Computed values

Compound; Symmetry; System; Functional; Result; experiment
Ti3MoPd2; P-3m1; at 4 GPa; DFT (r2SCAN); DOS within ~0.4 eV of E_F 0.927 states/eV per atom; -
Ca₂Sr₂Sb₂S; I4/mmm; -; PET-OMAD-S (machine-learned potential); "Hill shear modulus 25.62 GPa; modulus of elasticity (Hill average) 63.22 GPa; elastic modulus C11 95.03 GPa; elastic modulus C12 11.00 GPa; elastic modulus C13 13.91 GPa; elastic modulus C33 88.39 GPa"; -
zinc monoxide; P3m1; under uniaxial strain of +2.4% in the [112̄0] direction; DFT (PBEsol); "hole conductivity effective mass (directional harmonic mean) 0.359 m_0; optical transition energy (median) 5.697 eV; E(ε) − E(0) 2.343 meV per atom; longitudinal stress in uniaxial tension (+) or compression (−) 2.667 GPa"; unstrained ZnO (wurtzite, P63mc): hole mass 0.59 m_e
MoV₈; I4/mmm; -; DFT (PBEsol); DOS within ~0.2 eV of E_F 1.480 states/eV per atom; -